First-principles data

Within r2SCAN, the (113) facet of Ta2Ir5Pd (P4/mmm) is found to have a γ_surf of 2.95 J m⁻².
Er4Ir3Pt9 (Pm-3m) was studied in r2SCAN (remark: 4f levels left out), where its calculated energy band gap equals 0.00 eV.